With PBEsol, we obtain for Zr4Cr2Ti5Mn (#38) a v_L (polycrystal) of 4.916 km/s, a polycrystalline transverse sound velocity of 1.657 km/s and a θ_D from the mean sound velocity of 219.1 K. Calculations on HfZr2Cr2N5 (#12) with r2SCAN yield a v_L (polycrystal) of 7.268 km/s, a polycrystalline transverse sound velocity of 4.243 km/s and a θ_D from the mean sound velocity of 630.4 K. With PBEsol, we obtain for Mg4Zn2S4TeSe (#8) a v_L (polycrystal) of 5.008 km/s, a polycrystalline transverse sound velocity of 2.417 km/s and a θ_D from the mean sound velocity of 282.7 K. With PBEsol, we obtain for Cs2Ru4AsP3 (Amm2) a v_L (polycrystal) of 3.822 km/s, a polycrystalline transverse sound velocity of 2.220 km/s and a θ_D from the mean sound velocity of 259.8 K.